PET-OMat-S (machine-learned potential) run on calcium platinum indium nitride Ca₂PtInN [P4/mmm] finished: lowest optical phonon at the zone centre (negative if imaginary) = 24.05 cm⁻¹
PBEsol run on Sc₂SiTe [R3m] finished: lowest optical phonon at the zone centre (negative if imaginary) = 132.1 cm⁻¹, resistivity from phonons at 300 K (in the basal plane) = 32.85 μΩ cm, resistivity from phonons at 300 K (along c) = 27.56 μΩ cm, electron-phonon coupling constant λ = 0.189, electrons' mean free path at 300 K = 11.62 nm
PBEsol run on gold indium sulfide AuInS₄ [C2/m] finished: lowest optical phonon at the zone centre (negative if imaginary) = -263.1 cm⁻¹
r²SCAN+D4 run on Rb2AsBr5 [I4mm] finished: lowest optical phonon at the zone centre (negative if imaginary) = 20.66 cm⁻¹, mean electronic relative permittivity = 3.337, long-wavelength refractive index (mean over directions) = 1.827, birefringence (extraordinary less ordinary index) = -0.205
PBEsol run on indium gallium aluminum nitride In₂Ga₂AlN₅ [I4̄m2] finished: lowest optical phonon at the zone centre (negative if imaginary) = 88.58 cm⁻¹
PBEsol run on Tl₄AgBr₃I₂ [C2/m] finished: lowest optical phonon at the zone centre (negative if imaginary) = 18.92 cm⁻¹, mean electronic relative permittivity = 6.213, long-wavelength refractive index (mean over directions) = 2.493
r²SCAN run on Li₂HgCl₃I [P1] finished: lowest optical phonon at the zone centre (negative if imaginary) = 31.21 cm⁻¹, mean electronic relative permittivity = 3.133, long-wavelength refractive index (mean over directions) = 1.770
rVV10 run on aluminum tin telluride AlSnTe₃ [P3̄1m] finished: lowest optical phonon at the zone centre (negative if imaginary) = 20.68 cm⁻¹
MACE-MPA-0 (machine-learned potential) run on InGa₄P₂Bi₃ [I4̄m2] finished: lowest optical phonon at the zone centre (negative if imaginary) = 34.44 cm⁻¹
HSE06 run on Ti4Cr [I4/m] finished: lowest optical phonon at the zone centre (negative if imaginary) = 89.57 cm⁻¹
GAM run on Mg2LaTaSe6 [R-3] finished: lowest optical phonon at the zone centre (negative if imaginary) = -86.36 cm⁻¹
HSE06 run on WMo₅ intermetallic [C2/m] finished: lowest optical phonon at the zone centre (negative if imaginary) = 126.3 cm⁻¹
PBEsol run on vanadium iridium germanide V₆IrGe [Pm3̄] finished: lowest optical phonon at the zone centre (negative if imaginary) = 145.3 cm⁻¹
GFN1-xTB (tight binding) run on PbSi₅C₆ [Pmm2] finished: lowest optical phonon at the zone centre (negative if imaginary) = 102.0 cm⁻¹
LDA run on lanthanum tin oxide La₃SnO [Pm3̄m] finished: lowest optical phonon at the zone centre (negative if imaginary) = 94.85 cm⁻¹
PBEsol run on Cd₂ZnS₂Te [I4̄m2] finished: lowest optical phonon at the zone centre (negative if imaginary) = 33.63 cm⁻¹